First-principles data

Within DD-PBE0, amorphous indium tin zinc oxide (In:Sn:Zn = 1:1:1 in atomic ratio) with interstitial hydrogen (remark: a learned potential made the glass; not checked against measurements) is found to have a standard deviation over samples of the transition level (+1/-1, between each charge's most stable site, counting only the hydride at -1) of 0.14 eV.
The complex formed by substitutional La on the Hf site and a vacant O site in tetragonal hafnium silicate [I4₁/amd] (in the q = -1 charge state) was studied in r²SCAN (remark: such values missed their lab check), where its initial-state O 1s binding-energy shift from the perfect crystal (mean over 2 atoms 3.4 Å from the defect's centre, the lower in value of 2 sorts there) equals -0.50 eV and its initial-state O 1s binding-energy shift from the perfect crystal (one atom 3.4 Å from the defect's centre, the higher in value of 2 sorts there) equals -0.44 eV.
A C atom (in C2H6Al; bonded to 3 H and Al; one of 2 alike) of the adsorbed product of the step N-H* + AlMe3 → N-AlMe2* + CH4 on TiN(111), with a full layer of NH in the places of the next N (coverage 1.08 per nm²) was studied in r2SCAN ΔSCF on r2SCAN+rVV10 geometries (remark: not checked against measurements; an idealized termination; the product may have lower forms), where its initial-state part of the C 1s shift (relative to C bonded to 3 H and Al in gaseous AlMe3, after adding the adsorbate-free surface's work function) equals -1.43 eV.
Intact adsorbed (di-sec-butylamino)silane on adsorbate-free Cu(111) (adsorption density 1.14 nm⁻²) was studied in r2SCAN on r2SCAN+rVV10 geometries, where its work function with the adsorbate equals 3.65 eV.
An O atom (of a hydroxyl; neighbours Zn at 2.02 Å (which has 4 O), Zn at 2.06 Å (5 O), Zn at 2.06 Å (4 O); H at 0.975 Å; 0.97 Å from the defect) at interstitial H (charge +1; as a hydroxyl; nearest metals Zn at 2.4 Å, Zn at 2.4 Å, Zn at 2.5 Å, Zn at 2.6 Å and Zn at 2.8 Å) in Ga-Zn-O in the amorphous phase (Ga:Zn at. ratio 1:5) was studied in r2SCAN ΔSCF (remark: a learned potential made the glass; includes a lasting rearrangement of the glass; without the cell's charged background, about 0.2 eV higher per unit of positive charge), where its core-level O 1s binding-energy shift (relative to its element's mean in the defect-free film) equals 1.58 eV.
Within HSE06 ΔSCF on r2SCAN geometries, an O atom (of a hydroxyl; neighbours Ga at 1.99 Å (which has 5 O), Ga at 2.01 Å (6 O), In at 2.31 Å (6 O); H at 1.022 Å; 1.02 Å from the defect) at interstitial H (charge +1; as a hydroxyl; nearest metals Ga at 2.4 Å, Ga at 2.4 Å, Ga at 2.4 Å, In at 2.8 Å and In at 2.9 Å) in In-Ga-O in the amorphous phase (In:Ga at. ratio 2:1) (remark: a learned potential made the glass; without the cell's charged background, about 0.2 eV higher per unit of positive charge) is found to have a core-level O 1s binding-energy shift (relative to its element's mean in the defect-free film) of 1.31 eV.
Within HSE06, C_i near the interface of nitrided SiO₂ with polar-face 4H-SiC (0.6 Å into the amorphous SiO2 from interface 2, the C face, (000-1), of 4H-SiC against nitrided SiO2, bonded to 1 C + 1 O at charge +2, bonded to 1 C + 1 O + 1 Si at charge -2, Fermi level at the VBM of 4H-SiC, against graphite) (remark: one site in one model; includes a wider rearrangement of the stack; the defect moves or rebonds away from this site; not checked against measurements) is found to have a formation energy (charge -1) of 5.40 eV and a formation energy (charge -2) of 9.66 eV.
Within r²SCAN, a Ga atom (bonded to 4 O; 3.65 Å from the defect) at an O vacancy (charge 0; the missing O was bonded to 2 Ga and 1 Zn; nearest metals Zn at 1.5 Å, Ga at 1.6 Å, Ga at 1.8 Å, Ga at 3.1 Å and Ga at 3.3 Å) in amorphous Ga-Zn oxide (Ga:Zn = 2:1) (remark: such values missed their lab check; a learned potential made the glass) is found to have a quadrupole coupling C_Q of ⁷¹Ga of 15.3 MHz and a field-gradient asymmetry η of 0.62.
The reaction Zr(NMe2)4 → Zr(NMe2)3* + NMe2* (dissociative adsorption) on bare (101̄0)-oriented wurtzite ZnO substrate (1.34 nm² surface cell) was studied in r2SCAN+rVV10 (remark: this method missed its lab check on barriers; a higher saddle may lie on the way; crowded by its periodic images; the saddle covers only a later part of the step), where its activation barrier (from the adsorbed state) equals 0.20 eV and its transition-state energy (relative to the separated reactants) equals -3.96 eV.
Within rev-vdW-DF2, the band of the antisymmetric Si-C stretch of CH3 bonded to Si (mixed with the rock of CH3 bonded to Si; 2 modes per cell) at the reacting site after the step O-H* + SiMe3(NMe2) → O-SiMe3* + HNMe2 on OH-terminated amorphous HfO₂ (6.7 OH nm⁻²) (cell area 1.2 nm²) (remark: one small patch, and a learned potential made the glass; the product may have lower forms) is found to have a mean length of the stretching bonds of 1.884 Å.
Within harmonic transition-state theory on r2SCAN+rVV10//rev-vdW-DF2, the surface reaction CH₂NH* → CHNH* + H* over η2-CuAl(001) (Al/Cu termination, b < c < a setting) (remark: the same calculation in rev-vdW-DF2 missed its lab check on barriers) is found to have a log10 of the forward rate constant in s⁻¹ (200 °C) of 7.0, a log10 of the forward rate constant in s⁻¹ (300 °C) of 8.1, a log10 of the forward rate constant in s⁻¹ (400 °C) of 8.9, a log10 of the backward rate constant in s⁻¹ (300 °C, per site at unit coverages) of 10.6 and a log10 of the reaction probability per collision from the gas (300 °C) of 0.0.
Within HISS, substitutional Pt on the Al site in sapphire (alumina) (spin-polarized, total moment 1 μB at charge state +2 and 0 μB at charge state +1) (remark: this method missed its lab check) is found to have a transition level above valence band (+2/+1) of 0.38 eV and a transition level below conduction band (+2/+1) of 9.06 eV.
Within r2SCAN+rVV10, O₂/W₂N(001) (clean surface, tetragonal β-Mo₂N-type phase) (intact molecule, surface coverage 0.68 nm^-2) (remark: this method missed its lab check; the program warned about an electronic state; the surface is metastable, as it has a lower form; at best metastable, as a reacted form is lower in r2SCAN+rVV10) is found to have an adsorption energy (negative if bound) of -3.82 eV.
Within ωB97M-V/C-PCM//B3LYP-D4, the aqueous cleavage of the Si-N bond of Si(OH)F2-NHSiH3 (a cluster model of silicon nitride) by F⁻ with NH4⁺ (3 further explicit waters, etchant at 1 mol/L, its parts already together, associative path) (remark: this method missed its lab check; in ωB97M-V/SMD it lies below a neighboring minimum, so is no barrier from that side) is found to have a Gibbs energy of the third transition state relative to the separated reactants (H transfer, 25 °C) of 10.5 kJ/mol.
Within HISS, substitutional Ti on the La site in hexagonal lanthanum oxide [P3̄m1] (spin-polarized, total moment 1 μB at charge state +2 and 0 μB at charge state +1) is found to have a mass-weighted displacement ΔQ between the charge states (+2/+1) of 3.54 amu^½ Å and a largest displacement of an atom between the charge states (+2/+1) of 0.21 Å.
The reaction Si-O + H2 → Si-H + H-O of one molecule with one Si-O bond in amorphous-phase Al₂SiO₅ (single site chosen for a low-energy product: bond length 1.61 Å, Si under attack bound to 4 O, departing O bound to 1 Si and 1 Al with a bond angle of 113°) was studied in PBE0-D3(BJ) on r2SCAN+rVV10 geometries (remark: not checked against measurements; a learned potential made the glass; other bonds change too; the search is unsure in glasses with a metal), where its energy of the molecule beside the bond before it reacts (relative to the free gas and the empty glass) equals -0.21 eV.